| Formula | Space group | System | Method | Formation energy [eV] |
|---|---|---|---|---|
| Al3GaMg2O8 | P1, #1 | neutral V_O (site 7 of 8), relative to the pure elements, supercell of 28 atoms | r²SCAN | 4.53 |
| CoNiSi4 | R-3m | neutral Co-on-Ni antisite, 24-atom cell, from the pure elements | r²SCAN | -0.12 |